First-principles data

Crystal & Space group & Functional & Rms displacement along one axis at 298 K (Ge) [Å] & Rms displacement along one axis at 298 K (Ru) [Å] & Rms displacement along one axis at 298 K (Te) [Å] \\
\hline
GeRuTe & P2$_1$/c & r2SCAN & 0.070 & 0.057 & 0.062 \\